Relaxed structures from a DFT study of a Ga vacancy near the interface of Si3N4 on the polar faces of Al0.25Ga0.75N

They can include metastable forms and reference structures, such as a clean host or a free molecule. Learned potentials proposed many of the starting structures, and made any amorphous part.

A periodic cell (Al20Ga54H21N146Si50, charge +3), relaxed in r2SCAN:
291
Lattice="11.4786 0 0 -0.4415 11.4701 0 -0.3003 -0.2072 23.7841" pbc="T T T"
H 7.237 10.319 0.009
N 10.177 1.197 0.428
N 0.001 6.642 0.491
N 9.155 4.41 0.676
N 2.164 8.93 0.658
N 10.517 9.658 0.727
N 6.967 1.993 0.819
N 3.782 2.722 0.845
N 0.732 3.546 0.813
N 6.018 5.027 0.775
N 4.28 11.095 0.778
N 8.235 7.347 0.88
N 5.211 8.031 0.903
N 7.449 10.423 0.992
N 1.576 0.39 1.153
Ga 8.737 2.502 1.24
Ga 1.675 7.184 1.315
Ga 10.056 7.854 1.296
Al 0.803 10.08 1.313
Al 9.241 10.963 1.276
Ga 6.522 0.273 1.436
Al 0.329 1.714 1.35
Ga 5.646 3.186 1.432
Ga 10.937 4.889 1.393
Ga 7.801 5.555 1.447
Ga 3.339 0.881 1.549
Ga 2.507 4.028 1.533
Al 4.781 6.298 1.539
Ga 6.965 8.635 1.537
Ga 3.892 9.342 1.471
N 2.975 5.882 1.65
N 1.246 7.794 3.135
N 0.802 9.38 3.098
N 0.14 1.951 3.161
N 8.795 2.514 3.238
N 9.271 10.921 3.197
N 11.013 4.911 3.301
N 9.933 7.83 3.251
N 6.6 0.2 3.376
N 3.71 0.935 3.381
N 5.673 3.312 3.381
N 7.848 5.51 3.362
N 4.962 6.326 3.422
N 6.94 8.626 3.44
N 3.961 9.316 3.401
N 2.591 3.913 3.455
Al 3.239 5.639 3.765
Ga 7.015 2.007 3.95
Ga 9.243 4.282 3.944
Ga 10.5 9.581 3.907
Ga 10.107 1.204 3.954
Ga 0.803 3.506 4.002
Al 6.16 5.017 4.017
Ga -0.17 6.699 3.975
Ga 8.257 7.316 3.986
Al 5.258 8.083 4.045
Ga 7.502 10.416 3.972
Ga 3.924 2.663 4.056
Al 2.293 9.008 4.106
Ga 4.433 11.127 4.073
N 3.003 5.864 5.704
N 10.566 9.647 5.849
N 10.117 1.222 5.893
N 7.017 1.956 5.912
N 0.785 3.553 5.932
N 9.277 4.302 5.891
N 6.133 5.032 5.886
N -0.016 6.581 5.905
N 8.342 7.354 5.917
N 5.214 8.138 5.911
N 2.214 8.876 5.933
N 7.462 10.448 5.921
N 3.931 2.753 5.974
N 4.423 11.121 6.012
N 1.741 0.466 6.082
Ga 0.409 1.74 6.545
Ga 8.792 2.501 6.516
Ga 2.585 4.06 6.495
Al 10.999 4.816 6.516
Ga 7.9 5.554 6.514
Ga 4.785 6.321 6.49
Al 1.742 7.095 6.451
Ga 10.12 7.881 6.532
Ga 7.004 8.644 6.523
Ga 9.246 10.914 6.544
Al 6.596 0.211 6.55
Ga 3.499 0.959 6.579
Ga 5.704 3.253 6.562
Al 3.945 9.377 6.576
Ga 0.842 10.156 6.553
N 1.751 7.089 8.348
N 6.57 0.214 8.45
N 11.01 4.803 8.41
N 7.85 5.554 8.443
N 3.949 9.331 8.446
N 0.435 1.709 8.541
N 8.783 2.504 8.457
N 5.659 3.282 8.512
N 2.634 4.018 8.465
N 4.837 6.313 8.457
N 10.125 7.913 8.468
N 6.967 8.625 8.46
N 0.864 10.181 8.537
N 9.24 10.914 8.493
N 3.463 1.001 8.559
Ga 9.223 4.312 9.029
Al 6.126 5.035 9.044
Ga -0.016 6.608 9.016
Ga 8.337 7.359 9.017
Al 5.246 8.082 9.033
Ga 10.109 1.237 9.111
Ga 7.01 1.998 9.098
Al 3.921 2.766 9.098
Ga 0.861 3.528 9.116
Ga 3.039 5.816 9.082
Ga 2.173 8.847 9.107
Ga 7.459 10.405 9.088
Ga 4.345 11.136 9.081
Al 1.742 0.456 9.155
Ga 10.576 9.691 9.193
N 6.145 5.006 10.943
N 0 6.645 10.942
N 8.361 7.383 10.926
N 5.228 8.079 10.921
N 3.918 2.772 11.011
N 9.211 4.313 10.953
N 2.983 5.841 11.042
N 7.455 10.407 11.047
N 4.284 11.048 11.022
N 1.713 0.458 11.101
N 10.09 1.296 11.06
N 7.058 1.979 11.072
N 0.838 3.502 11.128
N 2.193 8.799 11.078
N 10.575 9.754 11.213
Ga 10.98 4.87 11.516
Ga 4.804 6.271 11.547
Ga 6.494 0.163 11.578
Al 0.373 1.712 11.648
Al 8.805 2.579 11.578
Ga 5.694 3.234 11.614
Ga 7.88 5.622 11.566
Ga 10.114 7.901 11.593
Ga 7 8.598 11.558
Al 3.942 9.261 11.597
Ga 3.503 0.97 11.703
Al 1.681 7.069 11.668
Ga 2.619 4.056 11.758
Ga 0.957 10.118 11.848
Ga 9.151 11.026 11.754
H 0.257 1.535 13.235
H 3.823 1.159 13.299
N 6.115 -0.008 13.41
N 8.937 2.949 13.387
N 10.788 5.204 13.447
N 8.071 5.78 13.494
N 5.018 6.104 13.459
N 9.991 7.807 13.491
N 6.976 8.291 13.453
N 1.404 7.132 13.553
N 4.057 8.686 13.556
N 5.588 3.142 13.739
N 2.979 4.28 13.682
N 9.03 -0.004 13.803
N 1.565 9.814 13.811
H 6.567 3.376 13.948
H -0.027 4.531 13.862
Si 9.144 4.566 13.932
H 4.259 9.623 13.947
Si 8.39 7.425 14.009
Si 5.489 7.631 14.044
Si -0.217 6.831 14.118
Si 4.604 4.647 14.229
H 0.445 2.667 14.29
Si 2.386 8.34 14.31
Si 5.595 1.329 14.408
H 9.334 10.973 14.352
Si 6.97 11.171 14.481
Si 8.839 1.718 14.555
N 0.541 3.404 15.006
N 7.252 1.374 15.128
Si 2.142 3.939 15.145
Si 0.883 10.594 15.1
N 1.522 0.801 15.362
N 10.66 10.65 15.524
N 9.191 4.33 15.604
N 3.329 2.776 15.729
N 8.46 7.863 15.714
N 4.649 0.485 15.751
N 10.087 1.842 15.767
N 5.684 7.654 15.757
N 6.578 10.177 15.789
N -0.389 6.794 15.869
Si 10.6 3.464 16.031
N 4.725 4.839 15.958
N 2.807 8.046 16.008
Si -0.113 0.809 16.125
Si 3.018 1.177 16.115
H 9.026 5.126 16.205
N 1.95 5.281 16.258
Si 7.03 8.589 16.298
Si 9.797 7.585 16.75
N 1.271 10.02 16.741
Si 4.371 7.934 16.753
Si 5.264 10.881 16.768
H 6.423 2.066 16.933
Si 4.551 3.358 16.85
Si 0.482 5.76 17.011
Si 3.447 5.409 17.061
Si -0.38 10.2 17.144
N 4.225 9.591 17.366
N 11.069 4.213 17.472
Si 2.492 9.171 17.454
N 5.684 2.356 17.582
H 6.8 6.039 17.69
N 2.58 1.358 17.768
N 10.288 8.918 17.791
N -0.146 0.319 17.855
N 9.39 6.436 17.948
N 6.829 0.124 18.032
N 3.487 4.006 18.049
N 4.056 6.711 17.958
N 7.065 8.769 18.009
H 1.924 0.665 18.107
N 0.593 6.752 18.443
H 8.738 2.145 18.478
Si 7.917 5.989 18.647
Si 7.354 10.364 18.734
Si 2.662 2.729 18.791
Si 10.049 3.888 18.911
Si 5.89 1.276 19.024
N 9.629 2.209 18.966
N 8.346 4.433 19.212
Si 10.558 6.512 19.231
N 2.098 8.853 19.184
Si 10.344 0.689 19.263
N 8.962 10.676 19.345
Si 10.091 9.305 19.486
Si 6.485 8.135 19.571
Si 4.267 6.287 19.683
N 4.963 -0.073 19.816
N 1.305 3.029 19.833
Si 1.595 7.272 19.783
N 3.824 2.289 19.949
N 10.93 4.978 19.936
N 5.408 4.905 20.02
N 2.557 5.865 20.125
N 7.486 6.871 20.099
N 4.88 7.929 20.132
N 6.385 2.479 20.24
N 9.877 7.777 20.171
N 6.622 9.761 20.173
N 2.124 0.323 20.345
Si 7.097 4.046 20.303
N -0.045 9.886 20.45
Si 1.701 10.067 20.424
Si 1.129 4.66 20.465
Si 3.756 0.737 20.647
Si 4.874 3.372 20.618
Si 4.765 9.737 20.664
Si 1.102 1.589 20.901
N 10.965 0.936 20.982
H -0.411 10.694 20.972
Si 8.671 7.379 21.328
N 0.673 7.365 21.388
H 0.154 8.244 21.365
N 3.113 9.881 21.532
Si 7.241 10.105 21.77
N 8.337 0.299 21.981
N 7.312 4.323 22.047
N 0.788 4.838 22.185
N 9.519 6.022 22.192
N 8.191 8.759 22.172
N 4.046 0.946 22.327
H 7.522 0.86 22.254
Si 9.779 1.266 22.35
N 4.454 3.654 22.27
N 5.511 10.153 22.265
N 1.624 2.26 22.41
N 10.087 3.049 22.359
H 5.427 6.138 22.395
Si -0.197 6.237 22.471
Si 8.929 4.407 22.686
Si 5.726 4.748 22.803
Si 4.032 10.836 22.816
Si 3.386 2.401 22.91
Si 0.343 3.356 22.879
H 2.017 8.714 23.431
H 10.082 9.404 23.493
H 7.85 7.282 23.655
H 4.955 7.863 23.666

A periodic cell (Al20Ga54H21N146Si50, charge +3), relaxed in r2SCAN:
291
Lattice="11.4786 0 0 -0.4415 11.4701 0 -0.3003 -0.2072 23.7841" pbc="T T T"
H 7.28 10.31 0.007
N 10.188 1.209 0.473
N 0.029 6.641 0.537
N 9.168 4.408 0.672
N 6.083 5.034 0.75
N 4.304 11.063 0.75
N 6.983 1.986 0.791
N 3.817 2.73 0.8
N 0.739 3.534 0.825
N 2.105 8.914 0.829
N 10.557 9.698 0.819
Ga 3.31 0.872 0.94
N 8.292 7.378 0.902
N 5.231 8.042 0.892
N 1.597 0.421 0.998
N 3.085 5.813 0.966
N 7.453 10.426 0.997
Ga 8.748 2.503 1.219
Ga 5.679 3.201 1.329
Ga 1.763 7.06 1.349
Ga 10.128 7.872 1.308
Al 9.24 10.98 1.286
Ga 6.532 0.28 1.364
Al 0.368 1.712 1.393
Ga 2.54 4.103 1.403
Ga 10.938 4.888 1.383
Ga 7.836 5.578 1.415
Al 4.758 6.266 1.416
Ga 3.879 9.311 1.443
Ga 6.978 8.631 1.514
Al 0.818 10.18 1.478
N 0.24 1.851 3.239
N 8.741 2.517 3.25
N 9.201 10.945 3.221
N 6.484 0.218 3.338
N 5.641 3.318 3.324
N 10.942 4.873 3.303
N 7.816 5.551 3.346
N 10.069 7.856 3.28
N 0.823 9.976 3.321
N 2.529 4.066 3.375
N 4.81 6.31 3.354
N 1.717 7.109 3.362
N 6.921 8.615 3.434
N 3.875 9.287 3.394
Ga 10.085 1.245 3.913
Ga 6.987 2.019 3.915
Ga 0.747 3.513 3.937
Ga 9.19 4.286 3.926
Al 6.106 5.08 3.949
Al 3.012 5.861 3.887
Ga 10.542 9.669 3.903
Ga 7.483 10.413 3.946
Ga -0.065 6.631 3.967
Ga 8.322 7.344 3.951
Al 5.22 8.026 3.999
Al 2.094 8.845 3.981
Ga 3.942 3.088 4.058
Ga 4.558 10.88 4.1
N 1.85 0.484 4.42
N 1.667 0.434 5.574
N 6.089 5.036 5.834
N 2.989 5.82 5.827
N 10.064 1.216 5.885
N 6.958 1.949 5.888
N 3.876 2.744 5.905
N 0.757 3.56 5.907
N 9.234 4.298 5.886
N -0.049 6.57 5.928
N 8.307 7.356 5.893
N 5.168 8.126 5.875
N 2.156 8.836 5.894
N 10.505 9.652 5.873
N 7.41 10.448 5.899
N 4.362 11.108 5.968
Ga 8.722 2.515 6.511
Al 10.947 4.834 6.516
Ga 7.861 5.558 6.495
Ga 4.76 6.309 6.522
Al 1.707 7.054 6.489
Ga 10.068 7.85 6.531
Ga 6.961 8.632 6.508
Al 6.59 0.21 6.555
Ga 3.666 1.016 6.639
Ga 0.179 1.909 6.63
Ga 5.703 3.282 6.557
Ga 2.525 4.068 6.559
Al 3.872 9.317 6.56
Ga 0.749 9.901 6.62
Ga 9.191 10.908 6.561
N 6.518 0.21 8.432
N 8.741 2.495 8.443
N 10.981 4.781 8.405
N 7.811 5.546 8.422
N 1.716 7.088 8.371
N 6.93 8.621 8.441
N 3.911 9.321 8.42
N 3.409 0.991 8.501
N 0.405 1.691 8.504
N 5.612 3.276 8.485
N 2.599 3.997 8.486
N 4.815 6.307 8.467
N 10.094 7.908 8.464
N 0.833 10.184 8.501
N 9.193 10.907 8.495
Ga 9.185 4.309 9.04
Ga -0.053 6.596 9.038
Ga 8.3 7.351 9.027
Al 5.218 8.076 9.049
Ga 10.049 1.219 9.138
Ga 6.97 1.994 9.118
Al 3.888 2.772 9.139
Al 6.098 5.032 9.069
Ga 3.014 5.816 9.112
Ga 2.153 8.833 9.147
Ga 7.412 10.393 9.111
Ga 4.315 11.103 9.11
Al 1.695 0.441 9.17
Ga 0.828 3.531 9.168
Ga 10.523 9.682 9.225
N 9.184 4.307 10.949
N 6.116 4.99 10.948
N -0.025 6.634 10.947
N 8.332 7.375 10.922
N 5.198 8.081 10.92
N 3.893 2.751 11.01
N 2.955 5.832 11.041
N 4.25 11.046 11.018
N 1.668 0.441 11.062
N 10.057 1.289 11.057
N 7.029 1.978 11.065
N 0.807 3.483 11.136
N 2.17 8.8 11.083
N 7.417 10.408 11.054
N 10.546 9.749 11.211
Ga 10.952 4.863 11.548
Ga 6.456 0.168 11.616
Al 8.777 2.579 11.595
Ga 7.849 5.615 11.6
Ga 4.775 6.265 11.578
Ga 10.087 7.888 11.616
Ga 6.973 8.588 11.58
Al 3.921 9.258 11.636
Ga 3.446 0.957 11.736
Al 0.342 1.692 11.668
Ga 5.659 3.222 11.663
Al 1.659 7.06 11.693
Ga 2.596 4.051 11.811
Ga 9.115 11.02 11.796
Ga 0.932 10.107 11.894
H 0.236 1.463 13.236
H 3.598 1.088 13.295
N 6.088 0.027 13.436
N 8.941 2.942 13.391
N 10.788 5.197 13.459
N 8.068 5.766 13.502
N 5.004 6.108 13.461
N 9.987 7.814 13.497
N 6.974 8.279 13.454
N 1.388 7.15 13.55
N 4.052 8.694 13.56
N 5.577 3.137 13.737
N 2.953 4.274 13.665
N 9.026 -0.012 13.802
N 1.565 9.832 13.808
H 6.55 3.396 13.947
H -0.022 4.53 13.886
Si 9.142 4.564 13.949
Si 8.39 7.413 14.016
H 4.253 9.625 13.966
Si -0.218 6.839 14.126
Si 5.484 7.617 14.055
Si 4.554 4.657 14.229
H 0.449 2.645 14.309
Si 2.376 8.342 14.325
H 9.326 10.967 14.366
Si 5.634 1.354 14.49
Si 6.96 11.178 14.492
Si 8.849 1.722 14.578
N 0.55 3.394 15.003
Si 2.172 3.897 15.133
Si 0.894 10.611 15.108
N 7.278 1.38 15.165
N 1.53 0.812 15.384
N 10.668 10.655 15.528
N 9.198 4.317 15.612
N 3.376 2.741 15.717
N 8.463 7.855 15.714
N 4.666 0.472 15.779
N 10.101 1.838 15.773
N 5.685 7.653 15.76
N 6.585 10.171 15.789
N -0.383 6.791 15.871
Si 10.618 3.46 16.035
N 4.712 4.838 15.956
N 2.805 8.05 16.007
Si -0.096 0.811 16.143
Si 3.027 1.181 16.153
H 9.031 5.107 16.223
N 1.952 5.253 16.253
Si 7.035 8.584 16.298
Si 9.804 7.585 16.75
N 1.281 10.022 16.744
Si 4.367 7.93 16.753
Si 5.267 10.86 16.782
H 6.438 2.077 16.938
Si 4.544 3.347 16.851
Si 0.501 5.752 17.009
Si 3.442 5.394 17.063
Si -0.37 10.197 17.147
N 4.242 9.578 17.394
N 11.076 4.211 17.474
Si 2.504 9.169 17.45
N 5.705 2.371 17.591
H 6.804 6.049 17.694
N 2.609 1.349 17.807
N 10.297 8.916 17.792
N -0.142 0.314 17.864
N 9.396 6.434 17.94
N 6.858 0.116 18.031
N 4.048 6.707 17.956
N 7.087 8.763 18.008
N 3.499 4.004 18.07
H 2.03 0.618 18.195
N 0.604 6.747 18.446
H 8.764 2.138 18.462
Si 7.926 5.993 18.644
Si 7.38 10.355 18.727
Si 2.659 2.738 18.8
Si 10.063 3.885 18.909
Si 5.943 1.275 19.006
N 9.638 2.204 18.982
N 8.354 4.428 19.191
Si 10.562 6.513 19.222
N 2.105 8.852 19.189
Si 10.356 0.683 19.268
N 8.978 10.668 19.364
Si 10.111 9.295 19.493
Si 6.505 8.121 19.566
Si 4.268 6.289 19.673
N 4.989 -0.036 19.831
N 1.269 3.031 19.814
Si 1.603 7.271 19.793
N 10.919 4.983 19.941
N 3.755 2.331 20.046
N 5.429 4.922 20.02
N 2.562 5.864 20.135
N 7.499 6.861 20.105
N 4.895 7.931 20.124
N 6.384 2.487 20.231
N 9.903 7.772 20.173
N 6.64 9.755 20.167
Si 7.111 4.052 20.282
N 2.132 0.319 20.371
Si 1.708 10.064 20.423
Si 1.116 4.663 20.46
N -0.031 9.889 20.456
Si 4.89 3.391 20.586
Si 4.794 9.734 20.631
Si 3.758 0.748 20.652
Si 1.114 1.604 20.891
N 10.981 0.939 20.999
H -0.393 10.701 20.971
Si 8.695 7.378 21.317
N 0.708 7.382 21.424
H 0.162 8.244 21.376
N 3.147 9.885 21.517
Si 7.279 10.095 21.755
N 8.366 0.288 22.005
N 7.349 4.327 22.028
N 0.775 4.838 22.184
N 9.544 6.036 22.221
N 8.212 8.75 22.186
H 7.548 0.846 22.274
Si 9.802 1.263 22.349
N 4.523 3.68 22.257
N 5.551 10.144 22.258
N 4.023 0.938 22.37
N 1.659 2.306 22.39
N 10.101 3.042 22.374
H 5.489 6.181 22.394
Si -0.167 6.252 22.484
Si 8.958 4.414 22.672
Si 3.416 2.481 22.823
Si 5.781 4.783 22.765
Si 4.074 10.806 22.757
Si 0.352 3.361 22.88
H 1.856 8.69 23.589
H 10.23 9.475 23.577
H 7.941 7.339 23.673
H 4.967 7.887 23.653

A periodic cell (Al20Ga54H21N146Si50, charge +4, net moment 1 μB), relaxed in r2SCAN:
291
Lattice="11.4786 0 0 -0.4415 11.4701 0 -0.3003 -0.2072 23.7841" pbc="T T T"
H 7.197 10.316 0.021
N 10.138 1.217 0.45
N 0.035 6.652 0.528
N 1.506 0.48 0.654
N 9.167 4.401 0.674
N 6.959 1.972 0.777
N 3.795 2.689 0.844
N 0.742 3.552 0.805
N 6.086 5.009 0.765
N 2.133 8.912 0.793
N 10.547 9.697 0.834
N 4.252 11.066 0.767
N 8.31 7.361 0.925
N 5.269 8.011 0.875
N 3.096 5.816 0.962
N 7.427 10.424 1
Ga 3.204 0.861 1.225
Ga 8.713 2.492 1.243
Al 0.849 10.271 1.175
Al 0.338 1.714 1.335
Ga 1.779 7.062 1.342
Ga 10.139 7.861 1.31
Al 9.207 10.995 1.277
Ga 6.488 0.281 1.403
Ga 5.663 3.175 1.368
Ga 2.544 4.104 1.421
Ga 10.938 4.867 1.401
Ga 7.834 5.558 1.436
Al 4.773 6.251 1.44
Ga 6.994 8.623 1.534
Ga 3.942 9.279 1.458
N 1.725 10.453 3.059
N 2.557 11.389 3.1
N 0.244 1.855 3.168
N 9.164 10.965 3.208
N 8.729 2.506 3.252
N 5.642 3.301 3.341
N 10.956 4.889 3.306
N 1.723 7.174 3.345
N 10.132 7.872 3.277
N 6.417 0.207 3.357
N 2.534 4.088 3.377
N 7.838 5.535 3.357
N 4.842 6.275 3.364
N 6.992 8.592 3.444
N 4.038 9.164 3.39
Ga 10.123 1.275 3.924
Ga 6.975 1.993 3.946
Ga 0.763 3.475 3.945
Ga 9.211 4.264 3.944
Al 3.031 5.871 3.899
Al 6.123 5.047 3.973
Ga -0.022 6.618 4.003
Ga 8.336 7.302 3.98
Al 5.306 7.982 4.029
Al 2.322 8.798 4.031
Ga 10.18 9.61 4.022
Ga 7.371 10.44 3.966
Ga 3.94 3.106 4.098
Ga 4.348 10.954 4.069
N 3 5.834 5.829
N 10.088 1.227 5.878
N 6.978 1.941 5.902
N 3.892 2.741 5.927
N 0.768 3.546 5.905
N 9.252 4.292 5.892
N 6.11 5.021 5.852
N -0.021 6.56 5.94
N 8.35 7.35 5.906
N 5.211 8.101 5.9
N 2.184 8.843 5.889
N 10.536 9.651 5.863
N 7.42 10.447 5.908
N 4.367 11.103 5.979
N 1.697 0.46 6.12
Al 6.554 0.203 6.545
Ga 8.759 2.496 6.513
Ga 2.53 4.058 6.549
Al 10.977 4.797 6.52
Ga 7.881 5.543 6.506
Ga 4.778 6.295 6.533
Al 1.726 7.076 6.504
Ga 6.991 8.629 6.521
Ga 3.488 0.952 6.58
Ga 0.35 1.764 6.554
Ga 5.699 3.249 6.565
Ga 10.119 7.843 6.554
Al 3.917 9.333 6.56
Ga 0.84 10.109 6.553
Ga 9.197 10.947 6.562
N 6.536 0.202 8.435
N 8.754 2.493 8.45
N 10.992 4.786 8.413
N 7.826 5.545 8.432
N 1.734 7.083 8.384
N 3.928 9.314 8.427
N 3.438 0.993 8.529
N 0.411 1.699 8.53
N 5.631 3.273 8.499
N 2.611 3.995 8.49
N 4.827 6.3 8.483
N 10.11 7.905 8.474
N 6.951 8.615 8.451
N 0.847 10.17 8.515
N 9.213 10.907 8.491
Ga 9.2 4.302 9.031
Ga -0.036 6.592 9.035
Ga 8.317 7.349 9.024
Al 5.23 8.075 9.042
Ga 10.083 1.232 9.119
Ga 6.987 1.983 9.1
Al 3.902 2.748 9.115
Ga 0.832 3.512 9.138
Al 6.112 5.024 9.062
Ga 3.025 5.804 9.103
Ga 2.158 8.841 9.127
Ga 7.43 10.396 9.094
Ga 4.318 11.118 9.085
Al 1.715 0.446 9.159
Ga 10.556 9.686 9.199
N 8.344 7.374 10.926
N 5.212 8.073 10.924
N 3.907 2.749 11.014
N 9.193 4.305 10.95
N 6.129 4.992 10.954
N -0.017 6.635 10.952
N 7.434 10.403 11.046
N 4.264 11.037 11.014
N 1.685 0.443 11.083
N 10.07 1.289 11.057
N 7.04 1.971 11.065
N 0.82 3.489 11.138
N 2.968 5.822 11.059
N 2.18 8.791 11.084
N 10.557 9.747 11.203
Ga 10.96 4.862 11.527
Ga 6.47 0.157 11.588
Al 8.788 2.573 11.582
Ga 5.679 3.219 11.624
Ga 7.865 5.615 11.582
Ga 4.791 6.265 11.559
Ga 10.096 7.896 11.601
Ga 6.986 8.591 11.565
Al 3.928 9.256 11.612
Ga 3.47 0.943 11.718
Al 0.352 1.695 11.656
Ga 2.609 4.03 11.742
Al 1.666 7.06 11.679
Ga 9.133 11.019 11.761
Ga 0.939 10.107 11.858
H 0.24 1.526 13.239
H 3.69 1.113 13.291
N 6.108 0.006 13.419
N 8.931 2.946 13.387
N 10.773 5.204 13.45
N 8.053 5.772 13.502
N 4.988 6.112 13.468
N 9.986 7.819 13.494
N 6.973 8.286 13.454
N 1.404 7.115 13.559
N 4.051 8.69 13.561
N 3.001 4.248 13.698
N 9.037 -0.008 13.796
N 5.596 3.138 13.751
N 1.557 9.809 13.805
H 6.582 3.374 13.931
H -0.04 4.535 13.864
Si 9.129 4.566 13.935
Si 8.389 7.416 14.005
H 4.25 9.627 13.952
Si -0.226 6.838 14.11
Si 5.483 7.635 14.05
H 0.448 2.679 14.291
Si 4.639 4.655 14.252
Si 2.379 8.336 14.318
H 9.337 10.969 14.349
Si 5.653 1.338 14.445
Si 6.976 11.17 14.476
Si 8.851 1.715 14.559
N 0.539 3.418 15.005
Si 0.89 10.608 15.089
N 7.28 1.373 15.152
Si 2.131 3.949 15.173
N 1.532 0.815 15.353
N 10.667 10.664 15.522
N 9.18 4.329 15.607
N 3.332 2.799 15.716
N 8.461 7.859 15.716
N 4.664 0.509 15.752
N 10.099 1.85 15.768
N 5.688 7.658 15.762
N 6.586 10.182 15.787
N -0.391 6.801 15.864
Si 10.595 3.474 16.029
N 4.746 4.852 15.97
N 2.806 8.052 16.011
Si -0.097 0.823 16.122
Si 3.029 1.188 16.105
H 9.018 5.134 16.195
N 1.958 5.295 16.256
Si 7.035 8.597 16.291
Si 9.804 7.599 16.741
Si 4.373 7.952 16.749
N 1.28 10.037 16.732
Si 5.271 10.886 16.764
H 6.437 2.083 16.931
Si 4.567 3.373 16.859
Si 0.487 5.77 16.993
Si 3.458 5.425 17.062
Si -0.365 10.216 17.136
Si 2.509 9.191 17.431
N 4.241 9.604 17.373
N 11.07 4.232 17.464
N 5.704 2.377 17.585
H 6.8 6.078 17.722
N 2.604 1.378 17.759
N 10.301 8.931 17.791
N -0.133 0.33 17.858
N 6.845 0.138 18.025
N 3.494 4.02 18.046
N 9.406 6.472 17.969
N 4.06 6.726 17.963
N 7.092 8.786 18.007
H 1.957 0.677 18.099
H 8.765 2.146 18.442
N 0.605 6.758 18.428
Si 7.937 5.997 18.649
Si 7.367 10.386 18.725
Si 2.666 2.744 18.784
Si 10.066 3.891 18.904
Si 5.916 1.282 19.013
N 9.637 2.219 18.964
N 8.358 4.442 19.202
Si 10.593 6.495 19.224
N 2.104 8.87 19.172
Si 10.365 0.709 19.267
N 8.975 10.694 19.348
Si 10.104 9.349 19.462
Si 6.511 8.167 19.558
Si 4.287 6.296 19.681
Si 1.616 7.285 19.74
N 4.975 -0.055 19.817
N 1.288 3.041 19.8
N 10.93 4.98 19.939
N 3.807 2.321 19.974
N 5.436 4.924 20.023
N 2.566 5.89 20.135
N 7.564 6.934 20.101
N 4.918 7.931 20.132
N 6.394 2.48 20.234
N 9.888 7.784 20.179
N 6.646 9.781 20.175
N 2.132 0.33 20.342
Si 7.121 4.031 20.294
Si 1.718 10.079 20.416
Si 1.133 4.663 20.466
N -0.044 9.884 20.459
Si 3.764 0.759 20.638
Si 4.894 3.385 20.611
Si 4.783 9.751 20.652
Si 1.12 1.609 20.894
N 10.983 0.944 20.988
H -0.41 10.692 20.989
N 0.586 7.371 21.33
Si 8.682 7.39 21.394
H 0.166 8.301 21.37
N 3.124 9.869 21.523
Si 7.258 10.129 21.775
N 8.35 0.309 21.986
N 7.346 4.326 22.029
N 0.773 4.863 22.175
N 9.527 6.04 22.228
N 8.222 8.787 22.204
N 4.045 0.943 22.328
H 7.542 0.863 22.298
N 4.504 3.656 22.273
N 5.524 10.156 22.264
Si 9.791 1.273 22.361
N 1.676 2.344 22.357
N 10.108 3.053 22.356
H 5.478 6.148 22.401
Si -0.196 6.242 22.502
Si 8.948 4.396 22.69
Si 5.766 4.754 22.793
Si 4.033 10.826 22.792
Si 3.406 2.428 22.876
Si 0.366 3.374 22.873
H 5.018 7.842 23.638
H 1.956 8.658 23.558
H 10.164 9.462 23.591
H 7.942 7.301 23.699
